DFT results

- YRhSi [Pnma]: DFT (r2SCAN) (remark: without LO-TO splitting) highest optical phonon frequency at Γ 335 cm-1